Calculated properties

With PBEsol on HSE06 geometries, we obtain for Ni(Si) in 3C-carborundum (3C polytype, charge +1, spin 1/2, about C3v symmetry, nucleus: C with 4 Si at 1.89 Å, 4.78 Å from the atom with the most spin, mean of 3 alike) an isotropic ¹³C hyperfine coupling constant of 7.42 MHz, a dipolar ¹³C hyperfine coupling constant T (A∥ = a_iso + 2T) of 1.33 MHz and a spin density integrated over the atom's Voronoi cell of 0.012 electrons.
With PBEsol on HSE06 geometries, we obtain for the (Al(C) + B(C)) complex in carbon (C) (No. 227) (charge -1, spin 1/2, about C3v symmetry, nucleus: C with 4 C at 1.52 to 1.54 Å, 3.68 Å from the atom with the most spin, mean of 3 alike) an isotropic ¹³C hyperfine coupling constant of 13.4 MHz, a dipolar ¹³C hyperfine coupling constant T (A∥ = a_iso + 2T) of 1.78 MHz and a spin density integrated over the atom's Voronoi cell of 0.014 electrons.